formula	method	distance to the closest Mo atom at the transition state for the easiest surface hop [angstrom]	height above the topmost atom of the clean surface at the saddle point of the lowest-barrier hop [angstrom]	atoms-in-molecules (AIM) charge at the saddle point of the minimum-barrier hop [e]	Hirshfeld spin moment (absolute value) of the diffusing adatom at the top of the lowest hopping barrier [Bohr magnetons]
a single Mn adatom on Mo(110) under 1.5% of biaxial tension	r2SCAN+rVV10	2.58	2.11	0.25	4.45